With r2SCAN+rVV10, we obtain for Cl3Cu3Hg2S2 in C2/m a formation energy from the elements of -0.52 eV per atom. With r2SCAN, we obtain for FrCuF3 in C2/c a formation energy from the elements of -2.30 eV per atom. With r2SCAN, we obtain for Ni4PtTh in Cmmm a formation energy from the elements of -0.55 eV per atom. With r2SCAN+rVV10, we obtain for Cl3RbY in P63/mmc a formation energy from the elements of -2.30 eV per atom. Calculations on CaTi2O4 in Cmcm with r2SCAN+U+rVV10 yield a formation energy from the elements of -3.30 eV per atom. Calculations on NbNiS2 in P63mc with PBEsol yield a formation energy from the elements of -0.96 eV per atom. Calculations on Li5ScS4 in P2221 (no spin) with r2SCAN yield a formation energy from the elements of -1.62 eV per atom. With r2SCAN, we obtain for Ba2NaO6Pu in P21/c a formation energy from the elements of -2.80 eV per atom. With PBE, we obtain for PtYb in P63/mmc a formation energy from the elements of -1.00 eV per atom. With r2SCAN+rVV10, we obtain for ClHfO in Pmmn a formation energy from the elements of -2.60 eV per atom. Calculations on AgO8TlW2 in P-1 with r2SCAN yield a formation energy from the elements of -1.72 eV per atom. Calculations on CrK2S2 in Immm with PBE yield a formation energy from the elements of -0.88 eV per atom. Calculations on Na4LiF5 in Imm2 with r2SCAN yield a formation energy from the elements of -2.97 eV per atom. Calculations on CuS in P4/nmm with PBE yield a formation energy from the elements of -0.05 eV per atom. In the lab, CuS (P63/mmc) shows a formation enthalpy of -53.1 kJ/mol (298 K). Calculations on BeP2O6 in P6/mcc with r2SCAN+rVV10 yield a formation energy from the elements of -2.47 eV per atom. Calculations on Eu2MgPd2 in Immm with PBE yield a formation energy from the elements of -0.67 eV per atom. Calculations on FeILu in P-3m1 with r2SCAN+rVV10 yield a formation energy from the elements of -0.65 eV per atom. Calculations on AlNd2Zn in Fm-3m with r2SCAN yield a formation energy from the elements of -0.37 eV per atom. With r2SCAN, we obtain for Rb6Cr5S8 in I4mm a formation energy from the elements of -1.07 eV per atom. With r2SCAN+rVV10, we obtain for CsF6Pd2Rb in I422 (no spin) a formation energy from the elements of -2.10 eV per atom. With r2SCAN, we obtain for Ni3SnN in Pm-3m a formation energy from the elements of -0.01 eV per atom. Calculations on rocksalt AsLa with r2SCAN yield a formation energy from the elements of -1.84 eV per atom. In the lab, it shows a formation enthalpy of -73 kcal/mol (NaCl structure). With r2SCAN, we obtain for B4Li7Rh7 in Cmmm a formation energy from the elements of -0.44 eV per atom. Calculations on CrGaSe2 in R-3m with r2SCAN yield a formation energy from the elements of -0.56 eV per atom.